formula & space group & system & functional & surface energy γ [J/m^2] \\
\hline
gadolinium copper arsenide (GdCuAs₂) & P4/nmm & (100) surface plane, GdCuAs₂-terminated, with GdCuAs₂ beneath & DFT (r2SCAN) & 1.18 \\
(001) copper(II) niobate surface & Pbcn & O-terminated, with O and O beneath & DFT (r2SCAN) & 1.14 \\
palladium cadmium phosphide (Pd₅CdP) & P4/mmm & (101) surface plane, terminated by half a layer of Pd, with Pd and Pd beneath & DFT (r2SCAN) & 1.45 \\
AgTiF6 & P-1 & (01-1) surface, ending in F over 2 F & DFT (r2SCAN) & 0.17 \\
strontium nickel boride (SrNi₂B₂) & Cmcm & (111) surface plane, B-terminated, with Ni beneath & DFT (r2SCAN) & 1.68 \\
niobium nickel phosphide (Nb₄NiP) & P4/mcc & (100) surface plane, terminated by half a layer of P, with Nb beneath & DFT (r2SCAN) & 2.36 \\
(112) SrRh₂B₂N surface & I4/mmm & B-terminated, with SrRh₂N beneath & DFT (r2SCAN) & 1.41 \\
(101) intermetallic HoZn₂ surface & Imma & terminated by 2 Zn, with Ho beneath & DFT (r2SCAN) & 1.56 \\